Calculated properties

Q: What does r²SCAN+U+rVV10 give for monoclinic K3VCl7 [Cm, No. 8]?
A: The effective density of states in the valence band at room temperature is 4.6e+20 cm^-3, the energy offset ΔE to the next same-spin valence band is 0.09 eV and the E_VBM − E_VBM(opposite spin) is 0.17 eV.

Q: What does r2SCAN meta-GGA give for orthorhombic RhIr2Al8 [Immm, No. 71]?
A: The average QTAIM atomic volume of Rh is 28.6 Å3, the average QTAIM atomic volume of Ir is 37.8 Å3 and the average QTAIM atomic volume of Al is 7.4 Å3.

Q: What does r²SCAN+U give for Eu2PuMoO6 [C2/m]?
A: The theoretical bandgap energy is 0.00 eV.

Q: What does r2SCAN meta-GGA give for hexagonal CoRh3 [P-6m2, No. 187]?
A: The real permittivity ε′ at 633 nm is -25 and the imaginary part of the relative permittivity at 633 nm is 40.